Within r²SCAN, an O atom (bonded to 3 In and 1 Zn; to 3 In and 2 Zn without the defect; 3.17 Å from the defect) at interstitial H (charge -1; as a hydroxyl; nearest metals Zn at 2.2 Å, Zn at 2.3 Å, In at 2.5 Å, In at 2.6 Å and In at 2.7 Å) in a-InGaZnO4 (cooling rate 270 K/ps) (remark: not checked against measurements; a learned potential made the glass; metals trap two of the electrons, and in HSE06 such forms are almost never as stable as charge +1; includes a lasting rearrangement of the glass; without the cell's charged background, about 0.2 eV higher per unit of positive charge; with the core hole its sign may differ) is found to have an O 1s binding energy shift without final-state effects, relative to the O average in the defect-free film of -0.26 eV and an O 1s binding energy shift in the initial-state approximation, relative to the same atom without the defect of -0.18 eV.